Calculated properties

Within r2SCAN, HgBe3S3Se [R3m] (-1% uniaxial strain along [11-20]) is found to have a lattice constant a of 3.642 Å, a lattice constant c of 36.85 Å, a density of 4.772 g/cm³, a mean distance to the nearest neighbour of 2.145 Å, a shortest distance from S to its first shell of neighbours of 2.059 Å and a longest distance from S to its first shell of neighbours of 2.215 Å.

La₂AgIn₃ [#156] (under an applied pressure of 1.5 GPa) was studied in r2SCAN, where its lattice constant a equals 4.888 Å, its lattice constant c equals 7.878 Å, its density equals 7.439 g/cm³, its mean distance to the nearest neighbour equals 3.017 Å, its shortest distance from In to its first shell of neighbours equals 2.862 Å and its longest distance from In to its first shell of neighbours equals 3.775 Å.

MgSn₅ [#189] was studied in PBEsol, where its lattice constant a equals 5.690 Å, its lattice constant c equals 5.418 Å, its density equals 6.754 g/cm³, its mean distance to the nearest neighbour equals 3.248 Å and its longest distance from Sn to its first shell of neighbours equals 3.323 Å.

Pd₃Cu₅ [#65] was studied in r2SCAN, where its lattice constant a equals 6.985 Å, its lattice constant b equals 7.667 Å, its lattice constant c equals 3.840 Å, its density equals 10.29 g/cm³, its mean distance to the nearest neighbour equals 2.569 Å and its shortest distance from Pd to its first shell of neighbours equals 2.546 Å.

MgHgTe₂ [#122] was studied in r2SCAN, where its lattice constant a equals 6.502 Å, its lattice constant c equals 13.10 Å, its density equals 5.760 g/cm³, its mean distance to the nearest neighbour equals 2.809 Å, its shortest distance from Hg to its first shell of neighbours equals 2.849 Å and its longest distance from Hg to its first shell of neighbours equals 2.849 Å.

Cr₂MoVN₄ [#156] was studied in r2SCAN, where its lattice constant a equals 2.760 Å, its lattice constant c equals 10.53 Å, its density equals 7.340 g/cm³ and its mean distance to the nearest neighbour equals 2.055 Å.

Within r2SCAN, MgGa [P-6m2] is found to have a lattice constant a of 3.156 Å, a lattice constant c of 4.456 Å, a density of 4.062 g/cm³ and a mean distance to the nearest neighbour of 2.878 Å.

Sr₃VAsO₈ [#160] was studied in r2SCAN, where its lattice constant a equals 5.599 Å, its lattice constant c equals 20.09 Å, its density equals 4.719 g/cm³ and its mean distance to the nearest neighbour equals 1.874 Å.

InCdGaF6 [P312] (+1.2% biaxial strain in the (0001) plane) was studied in r2SCAN, where its lattice constant a equals 5.674 Å, its lattice constant c equals 5.518 Å, its density equals 4.435 g/cm³, its mean distance to the nearest neighbour equals 2.038 Å, its shortest distance from Ga to its first shell of neighbours equals 1.908 Å and its longest distance from Ga to its first shell of neighbours equals 1.908 Å.

Mg2HgZn2O5 [R3m] (at 12 GPa) was studied in r2SCAN, where its lattice constant a equals 3.167 Å, its lattice constant c equals 40.62 Å, its density equals 6.495 g/cm³, its mean distance to the nearest neighbour equals 1.932 Å, its shortest distance from O to its first shell of neighbours equals 1.882 Å and its longest distance from O to its first shell of neighbours equals 2.170 Å.

Within r2SCAN, CsCuSe [#63] (-1.2% strain applied along the [100] axis) is found to have a lattice constant a of 5.470 Å, a lattice constant b of 15.53 Å, a lattice constant c of 5.161 Å, a density of 4.172 g/cm³, a mean distance to the nearest neighbour of 2.734 Å and a shortest distance from Se to its first shell of neighbours of 2.268 Å.

Sc₂GeSe [#166] was studied in PBEsol, where its lattice constant a equals 3.816 Å, its lattice constant c equals 19.08 Å, its density equals 4.999 g/cm³ and its mean distance to the nearest neighbour equals 2.700 Å.